Calculated properties

According to RPBE//r2SCAN+rVV10, the etch step (*O)2SiCl2 + HCl(g) + H2O(g) → (*O)SiCl3 + *OH + H2O(g) (HCl breaking the Si-O back bond, with H2O as the proton's relay; once the site has reacted with 1 HCl) on amorphous SiO2 surface with a coverage of 4.1 OH/nm² (cleavage of the 1.61 Å bond of the Si initially coordinated by O at 1.60 and 1.61 Å and Cl at 2.02 and 2.04 Å, cell area 1.45 nm²) (remark: not checked against measurements; one patch of a glass that a learned potential made; one site of one small amorphous model; the surface is metastable, as it has a lower form) has a co-adsorption energy of both molecules before reaction (negative if bound) of -0.38 eV, a reaction energy (from the separated reactants to the separated products) of -0.04 eV, a reaction energy (from the separated reactants to the adsorbed products, before desorption) of -0.22 eV and a desorption energy of the gaseous product of 0.18 eV. At the r2SCAN+rVV10 level, the etch step (*Si)3Si(OH) + H2O(g) + H2O(g) → (*Si)2Si(OH)2 + *SiH + H2O(g) (H2O breaking the Si-Si back bond, with a second H2O as the proton's relay) on H-covered Si(111) with one adatom bound to each topmost Si (cell area 1.15 nm²) (remark: not checked against measurements) shows a co-adsorption energy of both molecules before reaction (negative if bound) of -0.92 eV, a reaction energy (from the separated reactants to the separated products) of -0.11 eV, a reaction energy (from the separated reactants to the separated products, at the best site found) of -0.19 eV, a reaction energy (from the separated reactants to the adsorbed products, before desorption) of -0.38 eV and a desorption energy of the gaseous product of 0.27 eV.